In at a substitutional site paired with a Ni interstitial defect (In_Si–Niᵢ) in Si (charge 0, spin 1/2, about Cs symmetry, nucleus: Si with 4 Si at 2.34 to 2.36 Å, 4.51 Å from the atom with the most spin, mean of 2 alike) was studied in HSE06, where its Voronoi spin population of the atom equals 0.018 electrons, its integrated s spin density inside the atomic PAW sphere equals 0.001 electrons, its p-projected spin magnetization within the atom's PAW sphere equals 0.004 electrons and its d contribution to the site's PAW-sphere spin magnetisation equals 0.002 electrons.
A Pt-on-Si substitution (PtSi) in 4H-SiC (4H polytype, charge -1, spin 3/2, on the hexagonal site of Si, about C3v symmetry, nucleus: Si with 4 C at 1.87 to 1.89 Å, 6.19 Å from the atom with the most spin, mean of 3 alike) was studied in DD-PBE0 on HSE06 geometries, where its Voronoi spin population of the atom equals 0.004 electrons.
Lu on Hf's site next to Ta on Hf's site in monoclinic HfO2 (P21/c) (charge +1, spin 1/2, about C1 symmetry, nucleus: Lu with 7 O at 2.15 to 2.33 Å, part of the defect, 2.33 Å from the atom with the most spin) was studied in r2SCAN on HSE06 geometries, where its Voronoi spin population of the atom equals 0.004 electrons.
A Co-on-Zr substitution (CoZr) in m-ZrO₂ (charge -1, spin 2, about C1 symmetry, nucleus: Zr with 7 O at 2.05 to 2.29 Å, 3.82 Å from the atom with the most spin) was studied in HSE06, where its Voronoi spin population of the atom equals 0.010 electrons, its integrated s spin density inside the atomic PAW sphere equals 0.004 electrons, its p-projected spin magnetization within the atom's PAW sphere equals 0.001 electrons, its d contribution to the site's PAW-sphere spin magnetisation equals 0.006 electrons and its f-orbital spin population in the atom's PAW sphere equals 0.001 electrons.
An Y-on-Zr substitution paired with a H interstitial defect (Y_Zr–Hᵢ) in ordered Hf₀.₅Zr₀.₅O₂ (No. 7) (polar orthorhombic phase, Hf and Zr in alternate (001) planes, charge -1, spin 1/2, about C1 symmetry, nucleus: Zr with 7 O at 2.11 to 2.28 Å and 1 H at 2.50 Å, with the most spin) was studied in HSE06 (remark: this charge is never the stable one), where its Voronoi spin population of the atom equals 0.371 electrons, its integrated s spin density inside the atomic PAW sphere equals 0.032 electrons, its p-projected spin magnetization within the atom's PAW sphere equals 0.003 electrons, its d contribution to the site's PAW-sphere spin magnetisation equals 0.292 electrons and its f-orbital spin population in the atom's PAW sphere equals 0.001 electrons.
Within r2SCAN on HSE06 geometries, a La-on-Hf substitution paired with a P-on-Si substitution (LaHf–PSi) in hafnon (HfSiO₄) (charge +1, spin 1/2, about C2v symmetry, nucleus: Si with 4 O at 1.61 to 1.62 Å, 1.62 Å from the atom with the most spin) (remark: not a gapped ground state in this method) is found to have a Voronoi spin population of the atom of -0.007 electrons.